{"formula": "bare monoclinic ZrO2(-111)", "case": "Si atom (bonded to 2 H and 2 N, and to O of the surface) of intact adsorbed SiH2(NHtBu)2, coverage 0.75 per nm²", "xc": "r²SCAN ΔSCF on r²SCAN+rVV10 geometries", "remark": "its lab check passed, but had no case like this", "core-level Si 2p3/2 binding energy (from the vacuum level of the adsorbate-free surface, calibrated to one measured line) [eV]": 106.55}
{"formula": "monoclinic hafnium oxide", "case": "complex of nitrogen at an interstitial site and niobium substituting for hafnium, charge +1, spin 1/2, about C1 symmetry, nucleus: Nb with 7 O at 1.98 to 2.29 Å and 1 N at 2.09 Å, part of the defect, 2.09 Å from the atom with the most spin", "xc": "HSE06", "remark": "transition-metal guests' couplings missed their lab check; this charge is never the stable one", "isotropic ⁹³Nb hyperfine coupling a [MHz]": -25.8, "axial ⁹³Nb hyperfine coupling b (A∥ = a + 2b) [MHz]": 2.44}
{"formula": "hexagonal gallium nitride", "case": "complex of a nitrogen vacancy defect and scandium substituting for gallium, charge +2, spin 1/2, about Cs symmetry, nucleus: N with 4 Ga at 1.90 to 1.98 Å, 3.73 Å from the atom with the most spin, mean of 4 alike", "xc": "DD-PBE0 on HSE06 geometries", "isotropic ¹⁴N hyperfine coupling a [MHz]": 5.72, "axial ¹⁴N hyperfine coupling b (A∥ = a + 2b) [MHz]": 1.79, "quadrupole coupling eQVzz/h of ¹⁴N [MHz]": 0.72, "net spin on the atom (in its Voronoi cell) [electrons]": 0.034}
{"formula": "tetragonal polymorph of Hf0.75Zr0.25O2 (P42/nmc) with silicon replacing 6.25% of the host cations", "case": "fully relaxed, single Hf23Zr7Si2O64 SQS", "xc": "r²SCAN+rVV10", "remark": "the tetragonal cell is distorted, and is tetragonal only on average", "density [g/cm³]": 9.155}
{"formula": "AlSb (aluminum antimonide)", "sg": "F-43m", "case": "O substituting for Sb at an intrinsic stacking fault (ISF) on (111), net charge +1 e", "xc": "HSE06 on r²SCAN geometries (VASP)", "remark": "not checked against measurements; uncertain by about 0.005 eV from the potential step across the fault", "segregation energy (on the site nearest the fault plane, negative if bound, from the side of the polar fault on which the guest's energy is lower) [eV]": -0.044, "segregation energy (on the lowest site near the fault, negative if bound, from the side of the polar fault on which the guest's energy is lower) [eV]": -0.054}
{"formula": "β-Si3N4(0001) with 6.0 Si-H and 6.0 NH per nm²", "case": "etch step (*N)2(*NH)SiH + H2O(g) → (*N)2(*NH)Si(OH) + H2(g) (H2O replacing H), 1.50 nm² cell", "xc": "r²SCAN+rVV10", "remark": "this method missed its lab check on barriers", "activation barrier (from the adsorbed state) [eV]": 1.72, "transition-state energy (relative to the separated reactants) [eV]": 1.30, "reverse barrier (from the adsorbed products) [eV]": 2.45, "overall barrier (largest rise from any state to a later one, desorption included) [eV]": 1.72}
{"formula": "amorphous InGaZnO4 with 6.9 OH groups/nm²", "case": "O atom (in a molecule with no bond to the surface; bonded to C; one of 6 alike) of intact adsorbed Mo(CO)6, coverage = 0.86/nm2", "xc": "r²SCAN+rVV10", "remark": "one small patch, and a learned potential made the glass; the surface is metastable, as it has a lower form", "bond length O-C [Å]": 1.14, "height above the adsorbate-free surface's top heavy atom [Å]": 2.7}
{"formula": "wet chemical oxidation of the Ge-Si bond in SiGe (cluster model GeH(SiH3)(OH)-SiH3) by aqueous H2SO5", "case": "alternative pathway (not the lowest found), stepwise oxidation, +3 explicit H2O, 1 M etchant preassociated", "xc": "r²SCAN-D4/SMD//B3LYP-D4", "remark": "this method missed its lab check; ωB97M-V's barriers for Ge and SiGe are far above those from measured etch rates", "Gibbs energy barrier at 25 °C (largest rise from the reactants or any minimum reached first) [kJ/mol]": 68.4}
{"formula": "polar orthorhombic (Pca21) Hf0.5Zr0.5O2 with La on 9.38% of the cation sites and V on 9.38% of the cation sites", "case": "stress-free, one quasi-random Hf13Zr13La3V3O64 cell", "xc": "LDA", "remark": "not checked against measurements", "lattice constant a [Å]": 5.288, "lattice constant b [Å]": 5.018, "lattice constant c [Å]": 5.066}
{"formula": "aqueous Si–N bond cleavage in SiF3-NHSiF3 (Si3N4 cluster model) by H2O with the assistance of H3PO4", "case": "3 extra explicit H2O, [etchant] = 1 M, associative pathway", "xc": "ωB97M-V/C-PCM//B3LYP-D4", "remark": "this method missed its lab check", "Gibbs energy of the fourth intermediate relative to the separated reactants (adduct, 25 °C) [kJ/mol]": -2.8, "Gibbs energy of the fifth transition state relative to the separated reactants (Si-O breaks and H transfer, 25 °C) [kJ/mol]": 30.4, "Gibbs energy of the fifth intermediate relative to the separated reactants (adduct, 25 °C) [kJ/mol]": 10.0, "Gibbs energy of the sixth transition state relative to the separated reactants (Si-N breaks, 25 °C) [kJ/mol]": 11.2, "Gibbs energy of the product complex relative to the separated reactants (25 °C) [kJ/mol]": -19.1}
{"formula": "Ni", "sg": "Fm-3m", "case": "open step along [11-2] on the (111) surface, unreconstructed, one layer high", "xc": "LDA on rescaled PBEsol geometries", "remark": "not checked against measurements; fitted to a few narrow terraces", "step-step repulsion coefficient A (in an energy per length of A/w² for terraces of width w) [meV Å]": 161}
{"formula": "gas-phase reaction RhCl3 + HBr → RhBrCl2 + HCl", "xc": "ωB97X-D3(BJ)", "remark": "a ground state's spin is unsure", "activation entropy at 298 K and 1 bar (from separated reactants, singlet path) [J/(mol K)]": -144.2, "zero-point contribution to the activation enthalpy (from separated reactants, singlet path) [kJ/mol]": 2.3}
{"formula": "C (carbon)", "sg": "Fd-3m", "case": "interstitial carbon, charge -2, Cs symmetry, local vibrational mode: the 3rd highest of 3 found about its light atoms", "xc": "r2SCAN", "remark": "the structure may be metastable in r2SCAN", "harmonic wavenumber [cm-1]": 1464, "harmonic wavenumber (¹³C in place of ¹²C at the defect's C) [cm-1]": 1442}
{"formula": "Ta (tantalum)", "sg": "Im-3m", "case": "fully relaxed (123)[-1-11] shear deformation", "xc": "r2SCAN", "remark": "past the first instability in r2SCAN", "shortest Ta-Ta distance (among the unstrained crystal's neighbours, at the highest stress) [Å]": 2.76, "longest Ta-Ta distance (among the unstrained crystal's neighbours, at the highest stress) [Å]": 3.64}
{"formula": "alpha-quartz SiO2", "sg": "P3221", "case": "Ga on Si's site next to interstitial Cu, charge +1, spin 1/2, about C1 symmetry, nucleus: O with 1 Si at 1.64 Å, 1 Cu at 1.85 Å and 1 Ga at 1.91 Å, 1.85 Å from the atom with the most spin", "xc": "r²SCAN on HSE06 geometries", "quadrupole coupling eQVzz/h of ¹⁷O [MHz]": 5.07, "net spin on the atom (in its Voronoi cell) [electrons]": 0.095}
{"formula": "SiH3SiHSiH3 adsorbed on the Si-terminated (111) face of CoSi2 after preadsorption of 3.6 CO species per nm²", "case": "cell cross-section 1.12 nm^2", "xc": "optB88-vdW//rev-vdW-DF2", "remark": "the same calculation in rev-vdW-DF2 missed its lab check on clean surfaces; an adsorbed state may be short-lived; a bond is so stretched that an adsorbate may be little more than its pieces", "change in adsorption energy from the clean surface (positive if weaker) [eV]": 0.48}